Simulation summary

According to HSE06 (partly with r²SCAN force constants) + T-matrix and Boltzmann transport, N on Si's site in diamond cubic Si (Fd-3m) (charge -1, N relaxed off the site, no free-carrier scattering, 1e20 defects/cm³) (remark: the same calculation in r2SCAN missed its lab check on dopants that give free carriers; from a small supercell, whose images affect the defect strongly) has a lattice thermal conductivity (LTC) at T = 200 K of 104 W/m·K, a lattice thermal conductivity (LTC) at T = 400 K of 58.1 W/m·K and a lattice thermal conductivity (LTC) at T = 600 K of 42.0 W/m·K.
According to r²SCAN-D4//ωB97X-D3(BJ), gaseous Al(PH3)⁻ (triplet, anion of: (phosphine)aluminium) (remark: the singlet is spin-contaminated, so the true gap is probably about twice this) has a singlet–triplet splitting ΔEST (singlet minus triplet, no ZPE) of 0.10 eV.
At the transition-state theory on optB88-vdW//r²SCAN+rVV10 level, the reaction O-H* + HfCp(NMe2)3 → O-Hf(C5H5)(NMe2)2* + HNMe2 (HfCp(NMe2)3 = (cyclopentadienyl)tris(dimethylamido)hafnium) at a full inhibitor layer of butyl(dimethylamino)dimethylsilane (bound by SiMe2(nBu)(NMe2) + H* → SiC6H15* + C2H7N; 2.1 per nm²) on amorphous SiO2 with 4.1 OH/nm² (1.45 nm² cell, gas at 10 Pa) (remark: not checked against measurements; an unconfirmed saddle; one patch of a glass that a learned potential made; the slab has a lower form; with estimated vibrations) shows an Arrhenius activation energy at 250 °C, relative to the adsorbed state of 0.98 eV, a log10(k/s⁻¹) from the adsorbed state at 250 °C of 1.5 and a lg of the reactive collision probability at the surface at 250 °C of -8.1.
According to ωB97X-D3(BJ), the gas-phase oxidative addition Pt(acac)2 + SiH4 → PtH(SiH3)(acac)2 (acac: acetylacetonate) has a q_Hirshfeld(Pt) in the first reactant of 0.34 e, a length of the reacting Si–H bond in the second reactant of 1.48 Å, a Mayer bond index for the Si-H bond that reacts in the second reactant of 0.96 and a Si Hirshfeld charge (reactant 2) of 0.29 e.
According to r²SCAN+rVV10, zincblende AlN with 4.17% of the cations replaced by Ti and 4.17% of the anions by C (stress-free, one quasi-random Al46Ti2C2N46 cell) (remark: not checked against measurements) has an a-axis lattice parameter of 4.383 Å.
At the LDA on r²SCAN+rVV10 geometries level, a freestanding (100)-oriented Hf0.5Zr0.5O2 thin film 6 cation layers thick, cut from the ferroelectric orthorhombic Pca2_1 phase (polar axis c, Hf and Zr in alternate planes, with 2 NH3 taken up on each face per 26 Å² cell) (remark: not checked against measurements; sensitive to the arrangement of H) shows a difference in vacuum energy level, positively poled face minus negatively poled face of -0.63 eV.
At the transition-state theory on rev-vdW-DF2//r²SCAN+rVV10 level, the reaction [C5H7O2]* + Ru(PhEt)(Et-chd) → [C5H7O2]Ru(PhEt)* + Et-chd (Ru(PhEt)(Et-chd) = (1-ethyl-1,4-cyclohexadiene)(ethylbenzene)ruthenium) at a full inhibitor layer of acetylacetone (enol) (bound by Hacac → C5H7O2* + ½ H2; 3.4 per nm²), less one molecule per cell, on bare (100) face of TiN (1.78 nm² cell, gas at 10 Pa) (remark: not checked against measurements; a higher saddle may lie on the way; from a constrained structure, not a true saddle; its electronic state is in doubt; with estimated vibrations) shows an Arrhenius activation energy at 250 °C, relative to the adsorbed state of 2.42 eV and a log10(k/s⁻¹) from the adsorbed state at 250 °C of -9.4.
According to r2SCAN, fcc aluminum bicrystal with a Σ3 [1-10] asymmetric tilt boundary joining (771) and (113) planes (remark: not checked against measurements) has a reversible work of separation into plain, relaxed crystal faces of 1.88 J m⁻² and a W_sep (perfect crystal, cleaved on the boundary planes) of 2.20 J m⁻².
According to PBE0-D3(BJ)//ωB97X-D3(BJ), the gas-phase dissociative ionization e⁻ + SiMe3(OtBu) → SiMe3 + OtBu⁺ (rearranged) + 2 e⁻ (remark: not checked against measurements) has a 0 K thermochemical limit for the reaction of 10.68 eV.
At the CCSD(T)//ωB97X-D3(BJ) level, the gas-phase dissociative ionization e⁻ + BMe2I → BMe2⁺ + I + 2 e⁻ (remark: not checked against measurements) shows a 0 K thermochemical limit for the reaction of 9.72 eV.
At the PBEsol level, Au_3 on clean distorted-cubic TaN(100) (unreacted with the surface) (remark: the same calculation in r2SCAN+rVV10 missed its lab check; a soft, vacancy-free slab, unlike the real crystal) shows an energy of the heaped or upright form less the flat-lying form of 0.95 eV.
At the r²SCAN+rVV10 level, OH adsorbed on fluorinated rutile TiO2(110), with 5.2 terminal F and 5.2 bridging F per nm² (coverage 0.87 per nm², intact) (remark: a self-trapped state could be lower; the gap nearly closes, so it's sensitive to the cell and method; the surface is metastable, as it has a lower form; a bond of the surface opens) shows a total Bader charge summed over the adsorbate atoms, net of nuclear charge of -0.58 e, an adsorbate-induced shift of the vacuum level of -0.22 eV and a modulus of the adsorbate's Hirshfeld-projected spin magnetic moment of 0.00 Bohr magnetons.